Formula; Space group; System; Method; Remark; Result
Ho2CrO2S4; P2_1/c; -; r²SCAN+rVV10; 4f moments left out; magnetic moment per atom 0.2 μ_B/atom
Cr3SiP2; Pnma; non-spin-polarized; DFT-r2SCAN; -; mean atomic volume 12 Å³/atom
(21-30) Zr3Ti3MnSb2 surface; P-62m; -; DFT-r2SCAN; -; surface energy σ 1.6 J/m²
Cr2CN; C2/m; -; DFT-r2SCAN; -; magnetic moment per atom 0.0 μ_B/atom
MgPtSn2; Imm2; -; DFT-r2SCAN; -; magnetic moment per atom 0.0 μ_B/atom
YNiSi; P-6m2; -; DFT-PBEsol; -; "G 44 GPa; E-modulus 115 GPa"
Sn3S5; C2/m; -; r²SCAN+rVV10; -; magnetic moment per atom 0.0 μ_B/atom
Ta9N8; P-6m2; -; DFT-r2SCAN; -; "G 122 GPa; E-modulus 326 GPa"
Cu2Se3; P2_1/m; -; HSE06+D3; -; magnetic moment per atom 0.0 μ_B/atom
Sr4FeCuZn2Ge4; P3m1; -; DFT-r2SCAN; -; "ρ 5.09 g/cm³; formation energy with respect to competing phases 61 meV/atom; E_coh per atom 3.34 eV per atom; DOS at the Fermi level 0.17 per eV per atom"
MnGaSi; P4/nmm; double counting: fixed, bands: pbesol, kelvin: 600; PBEsol+DMFT at 600 K with a fixed double counting, paramagnetic; -; "DMFT gap in the paramagnetic phase 0.3 eV; DMFT long-time local moment along one axis in the paramagnetic state, maximum over sites 0.11 Bohr magnetons; largest single-axis instantaneous local moment from dynamical mean-field theory 1.79 Bohr magnetons"
Co6Pt2C; Fm-3m; -; DFT-r2SCAN; -; bulk modulus K 229 GPa